First-principles data

At the r2SCAN+rVV10 level, SrCd$_2$As$_2$ in P$\bar{3}$m1, trigonal shows a conduction-band effective mass of 0.09 m_e.

According to DFT-r2SCAN, LiCdO in R$\bar{3}$m, rhombohedral has a conduction-band effective mass of 0.21 m_e.

According to DFT-r2SCAN, BiAsO$_4$ in I4$_1$/amd, tetragonal has a conduction-band effective mass of 1.30 m_e.

According to DFT-r2SCAN, AgScO$_2$ in P6$_3$/mmc, hexagonal has a conduction-band effective mass of 0.63 m_e.

According to r2SCAN+rVV10, HfGeTe$_4$ in Cmc2$_1$, orthorhombic has a conduction-band effective mass of 0.41 m_e.

At the DFT-r2SCAN level, CsLiMnS$_2$ in I$\bar{4}$m2, tetragonal shows a conduction-band effective mass of 1.92 m_e.

At the r2SCAN+rVV10 level, Cs2GeSe4 in C2/m shows a conduction-band effective mass of 0.97 m_e.

At the DFT-r2SCAN level, Tl$_5$SbO$_5$ in Cmc2$_1$, orthorhombic shows a conduction-band effective mass of 0.87 m_e.

At the r2SCAN+D4 level, HgI2 in P-3m1 shows a conduction-band effective mass of 0.53 m_e. As measured, HgI2 (phase not stated) has an electron mass of 0.39 m_e (along c, polaron mass, at 5 K or lower, cyclotron resonance).

At the r2SCAN+rVV10 level, NaYZnSe3 in R3m shows a conduction-band effective mass of 0.59 m_e.

At the DFT-r2SCAN level, Ca3PbS4 in Pmmm shows a conduction-band effective mass of 0.52 m_e.

According to r2SCAN+rVV10, without spin-orbit coupling, CaMgNiH$_4$ in P2$_1$3, cubic has a conduction-band effective mass of 2.56 m_e.

At the DFT-r2SCAN level, KBaBi in Pnma, orthorhombic shows a conduction-band effective mass of 0.34 m_e.

At the r2SCAN+rVV10 level, KMnP in P4/nmm, tetragonal shows a conduction-band effective mass of 1.54 m_e.

At the DFT-r2SCAN level, YZnAsO in P4/nmm, tetragonal shows a conduction-band effective mass of 0.88 m_e.

At the r2SCAN+D4 level, stibioclaudetite (SbAsO$_3$) shows a conduction-band effective mass of 1.05 m_e.

At the r2SCAN+rVV10 level, Bi$_2$Mn$_2$Te$_5$ in P$\bar{3}$m1, trigonal shows a conduction-band effective mass of 0.31 m_e.

According to DFT-r2SCAN, ordered PbZr$_{0.5}$Ti$_{0.5}$O$_3$ in P4mm, tetragonal has a conduction-band effective mass of 1.15 m_e.

At the DFT-r2SCAN level, delafossite LaCuO2 in R-3m shows a conduction-band effective mass of 0.79 m_e.

According to r2SCAN+rVV10, Cs2NaSbCl6 double perovskite in Fm-3m has a conduction-band effective mass of 0.63 m_e.

According to r2SCAN+D4, AgCuTeBr$_6$ in R3, rhombohedral has a conduction-band effective mass of 3.15 m_e.

According to r2SCAN+rVV10, In$_3$AsTe$_2$I$_2$ in P3m1, trigonal has a conduction-band effective mass of 0.13 m_e.

According to DFT-r2SCAN, Ba5Au2O8 in I4/mmm has a conduction-band effective mass of 0.60 m_e.

At the r2SCAN+rVV10 level, Zn2In2S5 in R3m shows a conduction-band effective mass of 0.19 m_e.

At the DFT-r2SCAN level, θ-Al$_2$O$_3$ shows a conduction-band effective mass of 0.40 m_e.

At the DFT-r2SCAN level, Ba2BiTaO6 in C2/m shows a conduction-band effective mass of 0.56 m_e.

According to DFT-r2SCAN, ZnGeO$_3$ ilmenite has a conduction-band effective mass of 0.25 m_e.

At the DFT-r2SCAN level, AgTaO$_3$ in P4/mbm, tetragonal shows a conduction-band effective mass of 0.46 m_e.

According to r2SCAN+rVV10, BaAg2Se2 in I4/mmm has a conduction-band effective mass of 0.18 m_e.

At the r2SCAN+rVV10 level, Cd7Se6Cl2 in P-4m2 shows a conduction-band effective mass of 0.14 m_e.

According to r2SCAN+D4, 1T-PtS2 in P-3m1 has a conduction-band effective mass of 0.36 m_e.

According to r2SCAN+D4, CuSe2Cl in P21/c has a conduction-band effective mass of 1.01 m_e.